crystal	space group	system	method	remark	result	measured
RbCaBr₂I	Pmma, no. 51	-	MACE-MPA-0 (machine-learned potential)	-	lowest optical phonon at the zone centre (negative if imaginary) -30.30 cm⁻¹	-
SrCaTi2O6	P4mm	-	PBEsol	-	lowest optical phonon at the zone centre (negative if imaginary) -49.56 cm⁻¹; mean electronic relative permittivity 6.014; long-wavelength refractive index (mean over directions) 2.452; birefringence (extraordinary less ordinary index) -0.084	-
MgZnSSe	P3m1, no. 156	-	PBE	-	lowest optical phonon at the zone centre (negative if imaginary) 69.60 cm⁻¹	-
Fe₃IrNi₂B₆	Amm2, no. 38	-	MACE-MPA-0 (machine-learned potential)	-	lowest optical phonon at the zone centre (negative if imaginary) 85.63 cm⁻¹	-
ZrSiC2	R3m	-	WC	-	lowest optical phonon at the zone centre (negative if imaginary) 129.9 cm⁻¹	-
SnSi₇C₈	Pm, no. 6	+6.75% shear strain between [010] and [001]	r²SCAN	-	lowest optical phonon at the zone centre (negative if imaginary) 125.9 cm⁻¹; mean electronic relative permittivity 7.024; long-wavelength refractive index (mean over directions) 2.650	-
cuprite (Cu₂O)	-	+1.5% uniaxial strain along [110]	PBE	-	lowest optical phonon at the zone centre (negative if imaginary) 58.97 cm⁻¹	-
α-quartz BeF₂	-	+0.75% biaxial strain in the (0001) plane	PBEsol	-	lowest optical phonon at the zone centre (negative if imaginary) 85.91 cm⁻¹; mean electronic relative permittivity 1.821; long-wavelength refractive index (mean over directions) 1.349; birefringence (extraordinary less ordinary index) 0.002	unstrained BeF2 (amorphous, glass): refractive index 1.27 (at 589 nm)
TaSTe	R3m	on the lattice of MoSTe	PBE+D3(BJ)	-	lowest optical phonon at the zone centre (negative if imaginary) 122.1 cm⁻¹	-
wurtzite ZnTe	P6₃mc, no. 186	-	LDA	-	lowest optical phonon at the zone centre (negative if imaginary) 40.13 cm⁻¹	-
rutile SnO₂	-	+1.5% uniaxial strain along [100], other dimensions held	PBEsol	doubtful	lowest optical phonon at the zone centre (negative if imaginary) 115.0 cm⁻¹	-
TaNbMo₂P₄	Imm2, no. 44	-	PET-OMat-S (machine-learned potential)	-	lowest optical phonon at the zone centre (negative if imaginary) 155.9 cm⁻¹	-